Compound & Space group & Case & Theory & Formation energy E_f of the defect with charge +1 for a Fermi level at the top of the valence band [eV] & Formation energy E_f of the defect with charge 0 for a Fermi level at the top of the valence band [eV] & Formation energy E_f of the defect with charge -1 for a Fermi level at the top of the valence band [eV] \\
\hline
MgF2 & Pbcn & interstitial H, in the growth that favours it most & r2SCAN with HSE06 band edges & -3.34 & 3.79 & 10.69 \\